Formula & Space group & Case & Method & Remark & Result \\
\hline
monoclinic ZrO2 & P21/c & Nb on Zr's site next to a vacancy of Zr, in its lowest form at each charge & DFT (r2SCAN) & its two charges lie on unlike sites or axes; not checked against measurements & (3-/4-) thermodynamic transition level above the valence band edge 4.04 eV; ∂(ε(-3/-4) − E$_{VBM}$)/∂P 33 meV/GPa; d(E$_C$ − E$_T$)/dp, -3/-4 level -32 meV/GPa \\
Hf(N(CH3)2)(NH3)Cp adsorbed on Hf/N-terminated HfN(100) & - & - & rev-vdW-DF2 & - & smallest bond length between Hf of the adsorbate and N of the surface 2.23 Å; nearest-neighbor distance from adsorbate Hf to surface Hf 3.08 Å; smallest bond length between N of the adsorbate and Hf of the surface 2.28 Å; smallest bond length between C of the adsorbate and Hf of the surface 2.54 Å; d$_{max}$(Hf-N) within the adsorbate 2.41 Å; d$_{max}$(C-N) within the adsorbate 1.47 Å \\